DFT results

1. Sc3NO3 (P21/m), (0 1 0) facet, 7.8 Å thick layer: HSE12 ionisation energy 5.32 eV
2. Ta5Fe (P4/mmm), (1 0 1) facet, 12.1 Å thick layer: AM05 near-Fermi-level density of states (DOS, window half-width ≈ 0.2 eV) 0.968 states/eV per atom, DOS spin polarization near EF 1.07 %, largest on-site spin moment 0.572 μ_B
3. SO3 (P21/c), Cu_S center, 12.5% Cu substitution: hybrid DFT (HSE06) calculated largest energy gap near the Fermi level 3.808 eV, calculated energy gap between occupied and unoccupied states 1.226 eV, total spin moment ms of the cell 3 μ_B, largest on-site spin moment 1.334 μ_B
4. Y3AgAl3Ge2 (P-62m): BLYP (remark: doubtful: it includes the strain energy of another functional's geometry) formation energy per atom -0.58 eV/atom
5. ScZrZn2 (Cmcm): hybrid DFT (HSE06) near-Fermi-level density of states (DOS, window half-width ≈ 0.2 eV) 0.496 states/eV per atom
6. Lu2O2Se (P63/mmc), (11-20) surface, 5.6 Å film: hybrid DFT (HSE06) E_surf 1.08 J/m²
7. Co2Pt (Pnma), (1 0 0) facet, 10.3 Å thick layer: DFT (LDA) (remark: doubtful: it includes the strain energy of another functional's geometry) E_surf 3.03 J/m²
8. CaPd4In2Sn (R-3m): MVS near-Fermi-level density of states (DOS, window half-width ≈ 0.4 eV) 0.320 states/eV per atom
9. MgRuPb2O6 (C2/m), Ga substituting for Pb, 1 in 6: DFT (r2SCAN) near-Fermi-level density of states (DOS, window half-width ≈ 0.4 eV) 0.178 states/eV per atom, DOS spin polarization near EF 31.96 %, total spin moment ms of the cell 7 μ_B, largest on-site spin moment 1.564 μ_B
10. Sc3MoN4 (P2/c), (0 1 0) facet, 12.4 Å thick layer: hybrid DFT (HSE06) electron affinity 1.73 eV
11. Ti3Ni2Au3 (P-62m), Pt_Au center, 1 out of 9: hybrid DFT (HSE06) substitutional energy -1.12 eV
12. RhCo7 (P-6m2), Ru substituting for Co (site 2 of 3), 1 in 21: SOGGA near-Fermi-level density of states (DOS, window half-width ≈ 0.4 eV) 1.175 states/eV per atom, DOS spin polarization near EF -19.13 %, total spin moment ms of the cell 32.34 μ_B, largest on-site spin moment 1.689 μ_B
13. CaMgTeSO8 (P3m1): rSCAN (remark: doubtful: it includes the strain energy of another functional's geometry) formation energy per atom -1.91 eV/atom
14. SrMgRh2Ge2 (P4mm), As substituting for Ge (site 1 of 2), 1 in 8: DFT (PBEsol) substitutional energy -0.15 eV
15. Ge4Sn4Se3STe4 (Pm): DFT (PBEsol) cell volume per atom 26.0 A^3/atom
16. VCrPd14 (P4/mmm), neutral Va_Pd center (site 5 of 5), supercell size: 32 atoms, reference: pure elements: hybrid DFT (HSE06) (remark: doubtful: it includes the strain energy of another functional's geometry) defect formation enthalpy ΔHf 1.06 eV